First-principles data

Q: What does r²SCAN+D3(BJ) give for Ga5In3Se5S3 (space group P3m1) (+1.5% biaxial strain in the (0001) plane, other dimensions held)?
A: The direction-averaged hole mass m_h (harmonic mean) is 0.367 m_e, the energy difference ΔE with respect to the unstrained lattice is 3.888 meV/atom and the avg. in-plane stress (+ = tension) is 1.712 GPa.

Task: estimate the HSE06+D3(BJ) result for C3H7NO2Se (space group P212121) (on the lattice of C3H7NO2S) (remark: doubtful).
Answer: direction-averaged hole mass m_h (harmonic mean) 6.144 m_e

Task: estimate the MGGAC result for GaAl3Se6 (space group Cm) (+3% biaxial strain in the (001) plane).
Answer: direction-averaged hole mass m_h (harmonic mean) 0.734 m_e

Q: What does PBEsol give for Bi2CaLi2Na2 (space group R-3m) (remark: doubtful)?
A: The direction-averaged hole mass m_h (harmonic mean) is 0.117 m_e.

Q: What does GLLB-SC give for C18H16N4O2 (space group P-1) (at 2 GPa)?
A: The direction-averaged hole mass m_h (harmonic mean) is 3.740 m_e.

Task: estimate the MS-PBEl result for Sn2SrBa2O7 (space group I4/mmm) (at 5 GPa) (remark: doubtful).
Answer: direction-averaged hole mass m_h (harmonic mean) 2.847 m_e

Q: What does HLE16 give for Cs2TeCl2Br4 (space group I4/mmm)?
A: The direction-averaged hole mass m_h (harmonic mean) is 2.583 m_e.

Q: What does HSE06+D3(BJ) give for C12H8AgN5O3 (space group C2) (at 4 GPa) (remark: doubtful)?
A: The direction-averaged hole mass m_h (harmonic mean) is 3.975 m_e.

Task: estimate the PBEsol+D3(BJ)-ATM result for CaOF (space group C2/m) (+1.2% biaxial strain in the (001) plane) (remark: doubtful).
Answer: direction-averaged hole mass m_h (harmonic mean) 7.824 m_e

Q: What does MS1 give for MgAl2Se4 (space group R-3m)?
A: The direction-averaged hole mass m_h (harmonic mean) is 0.829 m_e.

Task: estimate the r2SCAN result for MnCuPO5 (space group P-1).
Answer: direction-averaged hole mass m_h (harmonic mean) 1.775 m_e and maximum spin magnetic moment on a single atom 3.711 μ_B

Q: What does LDA give for C6H14O5 (space group C2) (at 3 GPa)?
A: The direction-averaged hole mass m_h (harmonic mean) is 2.077 m_e.